compound & symmetry & method & elastic Debye temperature [K] \\
\hline
VMn2Si & Fm-3m & GGA-PBEsol & 662.3 \\
Mg$_2$CdZnTe$_4$ & P3m1, No. 156 & BLYP+D3(BJ) & 171.6 \\